Calculated properties

## rhombohedral Sn3Si4C3 in #160
WC results
computed band gap: 0.00 eV

## monoclinic ordered LiSn0.5Ge0.5Se2 in #8, same cell size and shape as Li2SnGeS4
SCAN+rVV10 results
computed band gap: 1.02 eV

## orthorhombic Mg2ZnSb2 in #72
HSE12s results
computed band gap: 0.00 eV

## hexagonal MnFe6Ge in #187, uniaxially strained by +2.4% along [11-20]
HSE06 results
computed band gap: 0.00 eV

## Ta4AuC2Sb in P-6m2, on the lattice of Ta4AuC2As
optB88-vdW results
computed band gap: 0.00 eV

## orthorhombic SnPtS4 in #74
optB88-vdW results
computed band gap: 0.66 eV

## alpha-B, (11-20)-plane biaxial strain: +2.4%, cell clamped out of plane
PBE0 results
computed band gap: 2.68 eV
lab value: unstrained B (phase not stated): band gap 1.55 eV (298 K)

## rhombohedral Ti3Nb4N7 in #166, at a pressure of 6 GPa
SOGGA results
computed band gap: 0.00 eV

## rhombohedral Y4Zn3Ga in #166, uniaxially strained by +1.2% along [1-100]
PBEsol results
computed band gap: 0.00 eV

## Heusler TiRu2Al in #225
r2SCAN+SOC results
computed band gap: 0.00 eV

## orthorhombic LiZn2ScO4 in #40
evGW@r2SCAN results
computed band gap: 5.32 eV

## trigonal ordered PbCdS0.5Se1.5 in #156
HSE06 results
computed band gap: 1.60 eV

## C14H12N2O4 in P-1
DD-RSH-CAM results
computed band gap: 5.82 eV

## tetragonal CS2 in #136, at a pressure of 4.5 GPa
HSE06+D3 results
computed band gap: 2.83 eV

## V5Cr3 in P4/mmm, -1% uniaxial strain along [110]
LDA results
computed band gap: 0.00 eV

## tetragonal Ni3PdPt4Pb4 in #107, +1.5% isotropic strain within the (100) plane
r2SCAN results
computed band gap: 0.00 eV